First-principles data

DFT (r2SCAN) gives Ag4Au4In [I4/mmm] a plasma frequency of 7.27 eV, a Fermi-surface rms average of vF of 11.6 ×10⁵ m/s, a figure of merit ρ0λ of 11.3 ×10⁻¹⁶ Ω m², a plasma frequency along the direction where it is lowest of 7.19 eV, a ħω_p (max) of 7.43 eV and a ρ0λ along the best axis of 10.4 ×10⁻¹⁶ Ω m². DFT (r2SCAN) predicts that Fe4RhPd4 [I4/mmm] has a worst-axis resistivity scaling figure of merit ρ0 × λ of 13.3 ×10⁻¹⁶ Ω m² and a transport spin polarization Pt of 76 %. r²SCAN shifted to the HSE06 gap gives BaCaRu2O8 [R-3] a no(589 nm) of 2.21 and a refractive index along the c axis at 589 nm of 2.20. r²SCAN+rVV10 gives Gd2GeCl2 [P-3m1] an E_hull of 0.0 meV atom⁻¹, a cohesive energy of the solid of 4.96 eV atom⁻¹ and a ρ of 5.67 g/cm^3. DFT (r2SCAN) gives Sr2(OH)2ICl [P3m1] an energy separation between the two highest valence bands of 0.00 eV. DFT (r2SCAN) predicts that PbReO4Cl [Pmn21] has a C11 of 61.0 GPa, a C12 of 18.0 GPa, a C13 of 11.8 GPa, a C22 of 61.8 GPa, a C23 of 16.3 GPa and a C33 of 27.4 GPa. hybrid DFT (HSE06) gives PbCuF5 [C2/c] a calculated band gap of 1.49 eV. DFT (r2SCAN) predicts that CuTi2Se4 [Fd-3m] has an ε2^inter(3 eV) of 4.9 and an ε2^inter(5 eV) of 6.7.